ωB97M-V/SMD//B3LYP-D4 predicts that the aqueous cleavage of the Zr-N bond of Zr(OH)3-NHZr(OH)3 (a cluster model of the oxidised surface of a nitride of Zr) by H3PO4 (3 further explicit waters, etchant at 1 mol/L, a path on which the metal first binds the new group) (remark: this method missed its lab check; rough, as its top isn't a saddle; the metal has fewer neighbors than in many solids, so may react far more easily than its film; the metal may hold too few waters; ωB97M-V's barriers on metals are below measured ones; forms with a further bridge, which can be much lower, were left out) has an overall free-energy barrier ΔG‡ (25 °C, largest climb from the reactants or any earlier minimum) of 62.0 kJ mol⁻¹ and a log10 k (Eyring, per bond, k in s⁻¹, 25 °C, 1 M etchant) of 1.9.
transition-state theory on rev-vdW-DF2//r2SCAN+rVV10 predicts that the reaction pyrrole → NC4H4* + H* (by N-H scission, opening one of the surface's Si-O bonds) on amorphous SiO2 with 4.1×10¹⁴ OH/cm² (1.45 nm² cell, gas at 10 Pa) (remark: this method missed its lab check on sticking probabilities; one patch of a glass that a learned potential made; the adsorbed and transition states count from slightly different forms of the surface; the slab has a lower form; with estimated vibrations) has a base-10 logarithm of the unimolecular rate constant from the adsorbed state in s⁻¹ at 250 °C of -7.8.
DD-PBE0 on HSE06 geometries gives N on O's site next to a vacancy of O in InGaZnO4 (space group P2/m) (Ga and Zn ordered in rows, charge 0, spin 1/2, on the O site with 2 Ga and 2 Zn at a mean 1.99 Å and the O site with 2 Ga and 2 Zn at a mean 2.03 Å, about C1 symmetry, nucleus: Zn with 4 O at 1.96 to 2.17 Å, 3.32 Å from the atom with the most spin) (remark: this charge is never the stable one) a ⁶⁷Zn quadrupolar coupling constant C_Q of 33.9 MHz and a site spin magnetisation (Voronoi-cell integration) of 0.146 electrons.
r2SCAN + Landauer transport gives Mn at the Σ7 (21-30)[0001] STGB in hcp Ru (substituting for Ru, 3.28 solute atoms per nm²) (remark: this method missed its lab check on pure metals' clean boundaries; what a magnetic solute adds depends strongly on the functional; may not be converged) a RA of the spin-up channel alone of 1.52 fΩ m² and a spin-down areal resistance of 1.49 fΩ m².
r2SCAN+rVV10 gives the reaction Br* + H* → HBr(g) (recombinative desorption) at the two atoms of one dimer (Si-Br and Ge-H) on otherwise clean Si(001)-2×1 (2.36 nm² cell) (remark: not checked against measurements) an energy change of reaction, final state = separated products of 2.55 eV.
ωB97M-V//r2SCAN+rVV10 gives the reaction GeH4(g) + Cl* → GeH3* + HCl(g) (exchange with a surface group; the two bonds swap partners) at a surface Ge atom on Ge(110) surface with Cl termination (1.36 nm² cell) (remark: not checked against measurements; includes the strain of a crowded layer) a reactant adsorption energy (negative if bound) of -0.21 eV and a net reaction energy including product desorption, from separated reactants to separated products of -0.11 eV.
RPBE ΔSCF on r2SCAN+rVV10 geometries gives an O atom (bonded to H and C; donating an H bond to O) of intact adsorbed HCOOH on Ir(111) slab with a p(2×2) array of O adatoms in threefold fcc positions (¼ monolayer) (coverage 0.98 per nm²) an O 1s BE (vs. E_F, one-point calibration to experiment) of 533.16 eV.
r2SCAN+rVV10 gives a substrate-free HfO2 film with a thickness of 6 cation layers, cut parallel to the (001) plane of the polar Pca21 crystal (polar axis c, with 1 × (OH⁻ added on the positive face and H⁺ added on the negative face) per 26 Å² cell) (remark: not checked against measurements; sensitive to the arrangement of H; the k-mesh can miss a band edge) a bulk-referenced electron affinity (positive polarization face) of 1.92 eV and an EA (bulk band edge, negative polar face) of 1.82 eV.
rev-vdW-DF2 gives solid W(C13H28N3)(NtBu)2Cl (C13H28N3 has SMILES CC(C)N=C([N-]C(C)C)N(C(C)C)C(C)C) (molecular crystal, space group P-1, 2 formula units per primitive cell) a mean distance between bonded tungsten and chlorine atoms of 2.385 angstrom, a mean distance between bonded tungsten and nitrogen atoms of 1.965 angstrom, a shortest intermolecular d(Cl···H) of 2.70 angstrom, a shortest H···H contact between neighboring molecules of 2.24 angstrom, a shortest intermolecular d(C···H) of 2.89 angstrom and a shortest intermolecular d(W···C) of 4.29 angstrom.
r2SCAN+rVV10 gives a ferroelectric Pca2_1 Hf0.5Zr0.5O2(001) film sandwiched between Mo(110) electrodes under short-circuit conditions (8 cation planes thick, ordered alloy, bcc Mo strained to fit the film, abrupt single-domain model, polarization counted from cubic fluorite, polarized from bottom to top, with one O vacancy between cation planes 5 and 6 from the bottom, on a site that is threefold in the bulk, one per 79 Å², neutral cell, planes counted from the interface that the polarization points away from) (remark: not checked against measurements; the defect is spread over several sites) a ΔE_band relative to E_F at cation plane no. 1 (defective − defect-free) of -0.14 eV, a ΔE_band relative to E_F at cation plane no. 2 (defective − defect-free) of -0.37 eV, a ΔE_band relative to E_F at cation plane no. 3 (defective − defect-free) of -0.56 eV, a ΔE_band relative to E_F at cation plane no. 4 (defective − defect-free) of -0.72 eV, a ΔE_band relative to E_F at cation plane no. 5 (defective − defect-free) of -0.74 eV and a ΔE_band relative to E_F at cation plane no. 6 (defective − defect-free) of -0.71 eV.
r2SCAN-D4//PBE0-D3(BJ) predicts that the gas-phase reaction AsH2(NEt2) → AsH + HNEt2 (remark: not checked against measurements; the products need a change of spin) has an enthalpy of activation at 298 K (one step) of 156.9 kJ mol⁻¹.
DFT (r2SCAN) predicts that Ti at the Σ9 (114)[1-10] symmetric tilt grain boundary in bcc Mo (substituting for Mo, 1.19 solute atoms per nm²) has a minimum Ti-Mo distance of 2.70 angstrom, a q_Bader(Ti solute) of 1.31 e and an expansion normal to the boundary relative to the clean boundary of 0.01 angstrom.
transition-state theory on rev-vdW-DF2//r2SCAN+rVV10 (no better than guessing on published processes) gives the initial uptake of (2,4-dimethylpentadienyl)(ethylcyclopentadienyl)ruthenium after the inhibitor acetic acid (100 Pa; a layer with a one-molecule gap in each cell wherever it stays) on bare Ru(0001) versus amorphous SiO2 with 4.1 OH per nm² (precursor at 10 Pa) (remark: this method missed its lab check on sticking probabilities; first steps on ideal surfaces, not a film's selectivity; one patch of a glass that a learned potential made; the slab has a lower form; this approach missed its lab check on selectivity; uptake on Ru(0001) is rough; uptake on SiO2 may be too low) a log10 of the Ru(0001)/SiO2 uptake rate ratio at 150 °C of -5.2.
DFT (r2SCAN) gives the Ga(Si)-V(C) complex in 4H-SiC (space group P63mc, hexagonal) (on the hexagonal site of Si and the quasi-cubic site of C, net spin 0 μB at charge +1 and 1 μB at charge 0) a total mass-weighted distortion ΔQ (+1/0) of 1.40 amu^½ Å and a largest atomic displacement between the +1 and 0 charge states of 0.13 angstrom.
ωB97M-V/SMD//B3LYP-D4 gives the reaction in water of the HF2⁻ anion with the silicon nitride model compound SiF3-N(SiH3)2 to break the Si–N bond (3 further explicit waters, etchant at 1 mol/L, associative path) (remark: this method missed its lab check) a ΔE(IM3, adduct) relative to separated reactants of -150.1 kJ mol⁻¹, an E_elec rel. to isolated reactants (TS4, Si-N breaking) of -121.4 kJ mol⁻¹ and a ΔE_elec of the product complex vs. separated reactants of -152.6 kJ mol⁻¹.
r2SCAN on r2SCAN+rVV10 geometries gives a surface Ga atom (bonded to 3 N, and to O of the adsorbate; level with the adsorbate-free surface's top heavy atom; Ga-N 1.85 to 1.96 Å, Ga-adsorbate O 1.90 Å) beside reacted acetylacetone (enol) (split into C5H7O2 (on Ga) and H (on N)) on bare, unpassivated (10-10) GaN (coverage 1.01 per nm²) (remark: other products may be lower) a ground-state partial charge on Ga from Bader analysis of 1.70 e and a QTAIM charge of Ga in the presence of the core hole, including the hole's charge of 2.04 e.